Simulation summary

Within DFT (r2SCAN), the Ge 3d XPS peak of orthorhombic NiNbGe in No. 62 (reference: germanium, in space group 227) is found to have a binding energy with respect to EF of 28.40 eV, a XPS binding energy shift of -0.96 eV, an initial-state core-level shift of -0.71 eV and a core-level shift due to final-state effects of -0.25 eV.

The Pd 3d core level of PdSe in P42/m (reference: palladium, in space group 225) was studied in DFT (r2SCAN), where its binding energy with respect to EF equals 336.10 eV, its XPS binding energy shift equals 1.02 eV, its initial-state core-level shift equals 0.05 eV and its core-level shift due to final-state effects equals 0.97 eV.

The Mg 2p XPS peak of orthorhombic SnMgSr in No. 62 (reference: magnesium, in space group 194) was studied in DFT (r2SCAN), where its binding energy with respect to EF equals 50.18 eV, its XPS binding energy shift equals 0.68 eV, its initial-state core-level shift equals 0.35 eV and its core-level shift due to final-state effects equals 0.33 eV.

Within DFT (r2SCAN), the Y 3d core level of Y3Rh4Ge13 in Pm-3n (reference: yttrium, in space group 194) is found to have a binding energy with respect to EF of 156.44 eV, a XPS binding energy shift of 0.64 eV, an initial-state core-level shift of 0.32 eV and a core-level shift due to final-state effects of 0.32 eV.

Within DFT (r2SCAN), the Ir 4f core level of HfIrGe in Pnma (reference: iridium, in space group 225) is found to have a binding energy with respect to EF of 60.36 eV, a XPS binding energy shift of -0.44 eV, an initial-state core-level shift of -0.64 eV and a core-level shift due to final-state effects of 0.20 eV.

The Nb 3d XPS peak of orthorhombic Pd2Nb in No. 71 (reference: niobium, in space group 229) was studied in DFT (r2SCAN), where its binding energy with respect to EF equals 203.44 eV, its XPS binding energy shift equals 1.14 eV, its initial-state core-level shift equals 1.26 eV and its core-level shift due to final-state effects equals -0.12 eV.

The Ge 3d5/2 XPS peak of tetragonal Rh2YGe2 in No. 139 was studied in hybrid DFT (HSE06), where its binding energy with respect to EF equals 28.87 eV.

The S 2p core level of monoclinic TaS3 in P21/m (reference: 2H-TaS2, in space group 194) was studied in DFT (r2SCAN), where its binding energy with respect to EF equals 162.18 eV, its XPS binding energy shift equals 1.37 eV, its initial-state core-level shift equals 1.33 eV and its core-level shift due to final-state effects equals 0.04 eV.

Within DFT (r2SCAN), the Sr 3d XPS peak of tetragonal Rh2SrP2 in No. 139 (reference: strontium, in space group 225) is found to have a binding energy with respect to EF of 133.59 eV, a XPS binding energy shift of -0.61 eV, an initial-state core-level shift of -0.82 eV and a core-level shift due to final-state effects of 0.21 eV.

The Te 3d5/2 XPS peak of WC-type ZrTe was studied in hybrid DFT (HSE06), where its binding energy with respect to EF equals 570.73 eV.

The Ta 4f7/2 XPS peak of D022 Al3Ta was studied in hybrid DFT (HSE06), where its binding energy with respect to EF equals 22.22 eV.

The Mo 3d core level of MoP in P-6m2 (reference: molybdenum, in space group 229) was studied in DFT (r2SCAN), where its binding energy with respect to EF equals 227.80 eV, its XPS binding energy shift equals -0.10 eV, its initial-state core-level shift equals 0.03 eV and its core-level shift due to final-state effects equals -0.13 eV.

The C 1s XPS peak of trigonal Al4HfC4 in No. 164 (reference: graphite, in space group 194) was studied in DFT (r2SCAN), where its binding energy with respect to EF equals 281.24 eV, its XPS binding energy shift equals -3.16 eV, its initial-state core-level shift equals -2.32 eV and its core-level shift due to final-state effects equals -0.84 eV.

The V 2p core level of VPt3 in Pm-3m (reference: vanadium, in space group 229) was studied in DFT (r2SCAN), where its binding energy with respect to EF equals 511.95 eV, its XPS binding energy shift equals -0.15 eV, its initial-state core-level shift equals 0.73 eV and its core-level shift due to final-state effects equals -0.88 eV.

Within hybrid DFT (HSE06), the Se 3d5/2 XPS peak of tetragonal PbSe2 in No. 140 (remark: The crystal has few states at the Fermi level, so the lifted electron may raise that level in the supercell, and the energy with it. In r2SCAN such crystals' lines lay up to 0.8 eV above those with the electron taken out) is found to have a binding energy with respect to EF of 53.81 eV.

Within DFT (r2SCAN), the Pt 4f XPS peak of monoclinic AlPt2Ca2 in No. 15 (reference: platinum, in space group 225) is found to have a binding energy with respect to EF of 71.79 eV, a XPS binding energy shift of 0.72 eV, an initial-state core-level shift of -0.04 eV and a core-level shift due to final-state effects of 0.76 eV.